B2 PdCu (space group Pm-3m), (110) surface, 10.5 Å film
functional: LDA
vacuum work function: 5.4 eV

Ti2AuCu(110) slab (space group #99), film 9.0 angstroms in thickness
functional: WC
mean density of states in a window of roughly ±0.2 eV centred on E_F: 0.846 states/eV per atom